kesterite-type Cu$_2$HgSnSe$_4$, ε$_{biax}$ = +2% in the (001) plane | SevenNet-l3i5 (machine-learned potential) | strain energy E$_s$: 2.899 meV atom⁻¹ | average in-plane stress (tensile positive): 0.897 GPa
ordered Si$_{2.5}$Ge$_{0.5}$N$_4$ (Pm), +1.5% strain applied along the [100] axis | HSE06@PBE | calculated energy band gap: 5.6 eV